When Mn6GaSnC2 (P4/mmm, tetragonal) is calculated with rSCAN, the net magnetic moment is 1.6 μB per atom.